Simulation summary

CoTe2 in #58, (010) facet, 18.6 Å film; LDA; vacuum work function 4.94 eV
CoFe2Ni2 in #107, Al_Fe center (next to 8 Fe and 4 Ni), 10% Al; GGA-PBEsol; cell parameter a 2.441 Å; cell length c 18.00 Å; ⟨d⟩ from the doped site to its 12 NNs 2.517 Å; relative change in volume per atom 0.507 %
α-ThSi2-type Si2Sr, O_i^0 center, 30-atom cell; PW91; density of states N(E) averaged over approximately E_F ± 0.4 eV 0.309 states/eV per atom
ThTiB4 in Cmmm; r2SCAN+SOC; density of states N(E) averaged over approximately E_F ± 0.4 eV 0.298 states/eV per atom